Simulation summary

According to OFR2, Zr<sub>2</sub>O (P4<sub>2</sub>/mnm) has a density of states within about 0.2 eV of the Fermi level of 0.510 states/eV per atom. According to HSE06, FeNiP (P4/nmm) (remark: doubtful) has a density of states within about 0.2 eV of the Fermi level of 0.240 states/eV per atom, a spin polarisation near the Fermi level of 46.27 % and a largest spin moment on one atom of 2.326 μB. At the PBEsol level, HgYAuGa (F-43m) (keeping the MgYAuGa lattice) shows a density of states within about 0.2 eV of the Fermi level of 0.383 states/eV per atom. At the revTPSS level, Mo<sub>2</sub>BP (P6<sub>3</sub>/mmc) shows a density of states within about 0.2 eV of the Fermi level of 0.599 states/eV per atom. According to r²SCAN+SOC, NiAuIn<sub>2</sub> (P4/mmm) (at 10 GPa) has a density of states within about 0.2 eV of the Fermi level of 0.250 states/eV per atom and a mean Fermi velocity of 11.03 10⁵ m/s. According to HSE06+D3(BJ), hexagonal Sb<sub>2</sub>Te (P-3m1) ((0001) plane strained biaxially by +2%) has a density of states within about 0.2 eV of the Fermi level of 0.058 states/eV per atom, an energy relative to the unstrained cell of 6.510 meV/atom and a mean in-plane stress, positive in tension of 1.759 GPa. At the PBEsol level, Ti<sub>3</sub>Sn (Pm-3m) ((001) plane strained biaxially by -0.8%) shows a density of states within about 0.2 eV of the Fermi level of 1.457 states/eV per atom, a mean Fermi velocity of 2.015 10⁵ m/s, an energy relative to the unstrained cell of 0.327 meV/atom and a mean in-plane stress, positive in tension of -0.312 GPa. At the r²SCAN+SOC level, V<sub>2</sub>GeN (P6<sub>3</sub>/mmc) (keeping the Ti<sub>2</sub>GeN lattice) shows a density of states within about 0.2 eV of the Fermi level of 0.976 states/eV per atom. According to TPSS, Zr<sub>3</sub>MoAu<sub>2</sub> (P4/mmm) has a density of states within about 0.2 eV of the Fermi level of 0.921 states/eV per atom. According to r²SCAN+SOC, SrCuZnGa2 (I-4m2) (on the lattice of SrAuZnGa2) has a density of states within about 0.2 eV of the Fermi level of 0.436 states/eV per atom. At the r2SCAN level, Sc<sub>6</sub>Sn<sub>2</sub>C (P-3m1) (keeping the Sc<sub>6</sub>Sn<sub>2</sub>O lattice) shows a density of states within about 0.2 eV of the Fermi level of 1.161 states/eV per atom. At the r2SCAN level, VGe<sub>2</sub> (I4/mmm) shows a density of states within about 0.2 eV of the Fermi level of 0.407 states/eV per atom, a mean Fermi velocity of 5.193 10⁵ m/s, a shear modulus (Hill average) of 115.0 GPa, a Young's modulus (Hill average) of 273.1 GPa, an elastic constant C11 of 232.1 GPa and an elastic constant C12 of 122.9 GPa. According to HISS, NbCd<sub>3</sub> (Pm-3m) has a density of states within about 0.2 eV of the Fermi level of 0.363 states/eV per atom and a mean Fermi velocity of 5.601 10⁵ m/s. At the r2SCAN level, MgCu4Tl (F-43m) shows a density of states within about 0.2 eV of the Fermi level of 0.425 states/eV per atom. According to LDA (VWN), TaV2Mo5 (I4/mmm) (on the lattice of TaNb2Mo5) has a density of states within about 0.2 eV of the Fermi level of 0.603 states/eV per atom. At the r2SCAN level, V<sub>5</sub>Si (R-3m) (remark: doubtful: the cells may differ in a second way, such as a distortion that only some of them made, so their differences needn't come from the stated change) shows a density of states within about 0.2 eV of the Fermi level of 0.878 states/eV per atom.